Computed values

ZrSn (space group P4/mmm) was studied in DFT-r2SCAN, where its atomic volume equals 22.3 A^3/atom. Within SevenNet-l3i5 (machine-learned potential), LaHfBiO₆ (space group P312) is found to have an atomic volume of 15.5 A^3/atom. LiYRhBi (space group F4̄3m) was studied in DFT (LDA), where its atomic volume equals 18.2 A^3/atom. GeSi₇ (space group P4̄3m) was studied in MACE-MPA-0 (machine-learned potential), where its atomic volume equals 20.8 A^3/atom. Within DFT-PBEsol, HfTiVN₃ (space group P3m1) (-0.8% equibiaxial strain in (0001)) is found to have an atomic volume of 9.7 A^3/atom. Within PET-MAD-S 1.6+D3(BJ) (machine-learned potential), LiHfIrGe (space group F4̄3m) is found to have an atomic volume of 15.0 A^3/atom. ZrTe₂S₆ (space group C2/m) was studied in rVV10, where its atomic volume equals 25.0 A^3/atom. Within HISS, CaRu₂P₂ (space group I4/mmm) is found to have an atomic volume of 15.7 A^3/atom.